Calculated properties

With hybrid DFT (HSE06), we obtain for the H_i-O_i associate in bixbyite Y2O3 (charge 0, spin 1/2, about C1 symmetry, nucleus: Y with 7 O at 2.25 to 2.38 Å, 2.26 Å from the atom with the most spin) (remark: this charge is never the stable one; the isotropic part lacks core polarization) a ⁸⁹Y HFC principal value (smallest in magnitude) of 7.39 MHz, a ⁸⁹Y HFC principal value (middle in magnitude) of 8.61 MHz and a largest-magnitude principal value of the ⁸⁹Y hyperfine tensor of 9.09 MHz.
Calculations on the F_O-Y_Hf associate in hafnon (HfSiO4) (charge +1, spin 1/2, about Cs symmetry, nucleus: Y with 7 O at 2.16 to 2.45 Å and 1 F at 2.30 Å, part of the defect, 2.45 Å from the atom with the most spin) with hybrid DFT (HSE06) (remark: the isotropic part lacks core polarization) yield a ⁸⁹Y HFC principal value (smallest in magnitude) of 2.95 MHz, a ⁸⁹Y HFC principal value (middle in magnitude) of 2.97 MHz and a largest-magnitude principal value of the ⁸⁹Y hyperfine tensor of 3.17 MHz.
With hybrid DFT (HSE06), we obtain for the Y_Ge defect in Ge (at the measured lattice, charge 0, spin 1/2, about C3v symmetry, nucleus: Y with 10 Ge at 2.69 to 3.58 Å, part of the defect, 3.58 Å from the atom with the most spin) (remark: this charge is never the stable one; probably depends on the cell's size; sensitive to the k-mesh; the isotropic part lacks core polarization) a ⁸⁹Y HFC principal value (smallest in magnitude) of -49.3 MHz, a ⁸⁹Y HFC principal value (middle in magnitude) of -49.3 MHz and a largest-magnitude principal value of the ⁸⁹Y hyperfine tensor of -53.1 MHz.